Calculated properties

crystal  space group  system  method  remark  d_min(F-Ta) [Å]  d_min(F-N) [Å]  distance from F to the nearest ideal Ta lattice site (vacant) [Å]
Ta5N6  P6_3/mcm  F bound to the Ta vacancy, energetically preferred Ta site, 2 Ta and 4 N in the coordination shell of F  DFT (r2SCAN)  the real crystal is probably full of vacancies, unlike this ideal one  2.01  2.31  1.09